Simulation summary

## aqueous species Ga(C₂H₈N₂)₃³⁺, octahedral, singlet, ligand bound by 6 amine N; ligand, in any protonation state: ethylenediamine
B3LYP-D4/C-PCM with no outer waters results
d(N–H) of the most positively charged hydrogen: 1.024 Å
zero-point energy: 919.0 kJ mol⁻¹
coordination number of gallium: 6

## aqueous [Ni(C2H8N2)3]²⁺, octahedral, triplet, ligand bound by 6 amine N; ligand, in any protonation state: ethylenediamine
B3LYP-D4/C-PCM with no outer waters results
d(N–H) of the most positively charged hydrogen: 1.022 Å
zero-point energy: 907.0 kJ mol⁻¹
coordination number of nickel: 6